Simulation summary

At the PET-MAD, by classical dynamics level, trigonal Ba2ClF3 (P-3m1, trigonal) (element: F, temperature: 800, vacancies: 0) (remark: an upper limit) shows a log₁₀ σ_ion of F (value or upper limit, 800 K, perfect crystal, uMLIP-MD) of -1.91 S/cm.